Simulation summary

crystal  system  theory  remark  binding energy of occupied level 12, counted from the highest, with levels of like energy grouped [eV]  binding energy of occupied level 13, counted from the highest, with levels of like energy grouped [eV]  binding energy of occupied level 14, counted from the highest, with levels of like energy grouped [eV]  binding energy of occupied level 15, counted from the highest, with levels of like energy grouped [eV]
gaseous SiF(OEt)  name: ethoxofluorosilicon  G0W0@ωB97X-D3(BJ)//ωB97X-D3(BJ)  not checked against measurements  21.2  24.7  31.5  36.7
gaseous nPrCHO  name: butanal  G0W0@ωB97X-D3(BJ)//ωB97X-D3(BJ)  not checked against measurements  20.7  23.4  25.6  32.3